Calculated properties

At the DD-r2SCANH level, SrMoTeO6 (P312) shows a calculated minimum direct energy gap of 2.028 eV. According to PBEsol, SnC2N4 (Pn-3m) has a calculated minimum direct energy gap of 3.726 eV.